| crystal | space group | system | method | V/N [Å³ per atom] |
|---|---|---|---|---|
| CaTiPb2O6 | No. 99 | - | GGA-PBEsol | 14.0 |
| La3ScAl5Ga6 | No. 22 | - | GGA-PBEsol | 20.4 |
| Rb2AgTlF6 | No. 12 | +1% strain applied along the [100] axis | r²SCAN | 18.2 |
| CaPt2As | No. 122 | - | r²SCAN | 25.0 |
| Ta3TiRh4Cu16 | No. 215 | at a pressure of 6 GPa | r²SCAN | 12.3 |
| TaSn3S2Se6 | No. 156 | - | r2SCAN+D3(BJ) | 24.4 |
| γ-Nb4N3 | I4/mmm | -1.5% uniaxial strain along [110] | GGA-PBEsol | 11.6 |
| Ga3Al4P6N | No. 160 | - | PET-MAD-S 1.6 (machine-learned potential) | 19.1 |